DFT results

formula & symmetry & theory & formation enthalpy [eV/atom] \\
\hline
Al2InZr & I-4m2, tetragonal & DFT (r2SCAN) & -0.41 \\